a Si dangling bond backed by O_2Ge in the interface region of SiO₂ on the Ge(001) substrate (1.1 Å into a-SiO₂ from interface 2, EF = E_VBM(Ge), H₂ molecule reference) was studied in HISS (remark: one site in one model; a nearby site is lower; a lower state of another sort isn't counted; not checked against measurements), where its formation energy from the H-passivated site (charge 0) equals 1.61 eV.